Calculated properties

Q: What does r2SCAN give for CdKPbRb (space group Ama2)?
A: The electron band mass is 0.55 mₑ.

Task: estimate the r2SCAN result for Co$_{5}$Rh (space group Cmmm).
Answer: E$_{f}$ 0.01 eV per atom

Q: What does r2SCAN give for Gd$_{2}$O$_{4}$SiTe (space group Pbcm)?
A: The b-axis hole effective mass is 0.35 mₑ, the effective mass of holes in the a direction is 7.0 mₑ and the c-axis hole effective mass is 32 mₑ.

Task: estimate the r2SCAN result for Er$_{3}$Ga$_{2}$Ni$_{6}$ (space group Im-3m).
Answer: color coordinate L* 85, a* -2, CIELAB yellow-blue coordinate b* 11 and chroma in the CIE L*a*b* colour space 11